PET-MAD-S 1.6+D3(BJ) (machine-learned potential) predicts that a neutral Ge vacancy in tetragonal GeS2 (I-42d) (30-atom cell, Ge-rich) has a formation energy of 2.97 eV.
SevenNet-l3i5 (machine-learned potential) gives Sc2YInO6 (R3) a VRH shear modulus G of 64.82 GPa, a polycrystalline Young's modulus (Hill) of 170.3 GPa, a maximum zone-centre phonon frequency ω$_{max}$ of the modelled cell of 603.8 cm-1, a formation energy referenced to the R3c phases of ScInO$_{3}$ and ScYO$_{3}$ of 7.996 meV per atom, an isotropic Poisson ratio (VRH) of 0.314 and a v$_{L}$ (polycrystal) of 6.907 km/s.
MACE-MPA-0 (machine-learned potential) gives HfWCN (P3m1) an atomic volume of 11.2 Å³ per atom.
revPBE gives an atomically thin sheet of TiHf$_{2}$S$_{6}$ a CBM depth below vacuum of 5.33 eV.